DFT results

Q: What does HSE06 give for Mg2GaAl3O8 (R3m, no. 160)?
A: The lattice constant a is 5.721 Å, the lattice constant c is 14.15 Å, the density is 4.065 g/cm³, the mean distance to the nearest neighbour is 1.887 Å, the shortest distance from Mg to its first shell of neighbours is 1.919 Å and the longest distance from Mg to its first shell of neighbours is 2.039 Å.

Q: What does HSE06 give for Cu4ZnHgGe2S2Se6 (Cm)?
A: The theoretical band gap is 0.86 eV.